Computed values

Formula & Symmetry & Functional & Enthalpy of formation [eV/atom] \\
\hline
TiNb2TaC4 & Pmmm & r²SCAN+D3(BJ)-ATM & -0.83 \\
TiAu4 & I4/m & PET-OMat-S (machine-learned potential) & -0.31 \\